Calculated properties

formula & symmetry & system & method & remark & result \\
\hline
TaInS2 & P-6m2 & +2.4% uniaxial strain along [0001] & DFT (PBEsol) & - & ρ_c (phonon-limited, 300 K) 44.98 μΩ-cm; electron mean free path at 300 K 6.941 nm \\
tetragonal intermetallic Pt2CdCu & P4mm & in the unit cell of Pt2AuCu & DFT (PBEsol) & doubtful & ρ_c (phonon-limited, 300 K) 7.021 μΩ-cm \\
hexagonal calcium palladium phosphide (CaPdP) & P63/mmc & - & DFT (PBEsol) & doubtful & ρ_c (phonon-limited, 300 K) 233.0 μΩ-cm \\
tetragonal intermetallic BaMgZn & P4/nmm & - & DFT (PBEsol) & doubtful & ρ_c (phonon-limited, 300 K) 140.1 μΩ-cm \\
MoCu3 & P4/mmm & on the lattice of TaCu3 & DFT (PBEsol) & doubtful & ρ_c (phonon-limited, 300 K) 26.38 μΩ-cm \\
hexagonal intermetallic LiIr & P-6m2 & - & DFT (r2SCAN) & doubtful & ρ_c (phonon-limited, 300 K) 1862 μΩ-cm; electron mean free path at 300 K 8.487 nm \\
NbW4MoC6 & P-6m2 & - & DFT (r2SCAN) & doubtful & ρ_c (phonon-limited, 300 K) 147.6 μΩ-cm \\
hexagonal Ti2W3C2N3 & P-6m2 & - & DFT (PBEsol) & doubtful & ρ_c (phonon-limited, 300 K) 294.1 μΩ-cm \\
NbW4VC6 & P-6m2 & - & DFT (PBEsol) & doubtful & ρ_c (phonon-limited, 300 K) 101.3 μΩ-cm; electron-phonon coupling constant λ 0.405 \\
BaCaMo2N2 & P-4m2 & - & DFT (PBEsol) & doubtful & ρ_c (phonon-limited, 300 K) 53.75 μΩ-cm \\
hexagonal hafnium tantalum vanadium nitride (HfTa2V3N6) & P-6m2 & - & DFT (r2SCAN) & doubtful & ρ_c (phonon-limited, 300 K) 85.07 μΩ-cm \\
hexagonal ordered Zr0.5Ti0.5B2 & P6/mmm & - & DFT (PBEsol) & doubtful: two programs disagree under PBEsol & ρ_c (phonon-limited, 300 K) 7.524 μΩ-cm \\